Within ωB97M-V//r²SCAN+rVV10, (1,3-cyclohexadiene)(p-cymene)ruthenium adsorbed on a full inhibitor layer of (dimethylamino)trimethylsilane (bound by SiMe3(NMe2) + H* → SiC3H9* + C2H7N; 2.8 per nm²), less one molecule per cell, on amorphous SiO2 with 4.1 OH/nm² (1.45 nm² cell) (remark: not checked against measurements; one patch of a glass that a learned potential made; the slab has a lower form) is found to have an adsorption energy for molecular (undissociated) adsorption, negative if favorable of -1.06 eV.
Tricarbonyl(trimethylenemethane)ruthenium adsorbed on a full inhibitor layer of 3-hexyne (bound by hexyne + H* → C6H11*; 2.7 per nm²) on amorphous TiO2 with 4.1 OH per nm² (1.46 nm² cell) was studied in r²SCAN+rVV10 (remark: not checked against measurements; one patch of a glass that a learned potential made), where its adsorption energy for molecular (undissociated) adsorption, negative if favorable equals -0.49 eV.
Within r²SCAN+rVV10, (cyclopentadienyl)tris(dimethylamido)hafnium adsorbed on a full inhibitor layer of trimethylamine (bound by NMe3 → C3H8N* + ½ H2; 3.2 per nm²) on bare (0001) face of ruthenium (1.57 nm² cell) (remark: not checked against measurements) is found to have an adsorption energy for molecular (undissociated) adsorption, negative if favorable of -0.88 eV.
Bis(cyclopentadienyl)dihydridomolybdenum adsorbed on a full inhibitor layer of acetylacetone (enol) (bound by Hacac + OH* → C5H7O2* + H2O; 3.6 per nm²), less one molecule per cell, on amorphous Al2O3 with 7.2 OH/nm² (1.11 nm² cell) was studied in rev-vdW-DF2//r²SCAN+rVV10 (remark: not checked against measurements; one patch of a glass that a learned potential made; the slab has a lower form), where its adsorption energy for molecular (undissociated) adsorption, negative if favorable equals -0.59 eV.
Within HSE06-D3(BJ)//r²SCAN+rVV10, (tert-butyl)(dimethylamino)dimethylsilane adsorbed on amorphous Si3N4 with 4.3 NH2 and 4.3 NH per nm² (1.16 nm² cell) (remark: not checked against measurements; one patch of a glass that a learned potential made; the slab has a lower form) is found to have an adsorption energy for molecular (undissociated) adsorption, negative if favorable of -0.77 eV.
Within optB88-vdW//r²SCAN+rVV10, 1-hexene adsorbed on bare (110) face of tungsten (1.13 nm² cell) (remark: not checked against measurements) is found to have an adsorption energy for molecular (undissociated) adsorption, negative if favorable of -1.96 eV.
Within optB88-vdW//r²SCAN+rVV10, (cyclopentadienyl)tris(dimethylamido)hafnium adsorbed on amorphous HfO2 with 6.7 OH per nm² (1.19 nm² cell) (remark: not checked against measurements; includes a rearrangement of the surface; one patch of a glass that a learned potential made) is found to have an adsorption energy for molecular (undissociated) adsorption, negative if favorable of -1.76 eV.
Within rev-vdW-DF2//r²SCAN+rVV10, tricarbonyl(trimethylenemethane)ruthenium adsorbed on a full inhibitor layer of butanethiol (bound by BuSH → C4H9S* + ½ H2; 5.9 per nm²) on bare (110) face of molybdenum (1.54 nm² cell) (remark: not checked against measurements) is found to have an adsorption energy for molecular (undissociated) adsorption, negative if favorable of -0.30 eV.
Within RPBE//r²SCAN+rVV10, TiI4 adsorbed on clean TiN(100) (1.16 nm² cell) (remark: not checked against measurements) is found to have an adsorption energy for molecular (undissociated) adsorption, negative if favorable of -1.82 eV.
Pyridine adsorbed on bare (111) face of platinum (1.07 nm² cell) was studied in rev-vdW-DF2//r²SCAN+rVV10 (remark: this method missed its lab check on desorption; its electronic state is in doubt), where its adsorption energy for molecular (undissociated) adsorption, negative if favorable equals -1.61 eV.
(cyclopentadienyl)tris(dimethylamido)hafnium adsorbed on a full inhibitor layer of diethyl sulfide (bound by Et2S → C4H9S* + ½ H2; 2.7 per nm²), less one molecule per cell, on bare (111) face of copper (1.48 nm² cell) was studied in r²SCAN+rVV10 (remark: not checked against measurements), where its adsorption energy for molecular (undissociated) adsorption, negative if favorable equals -0.99 eV.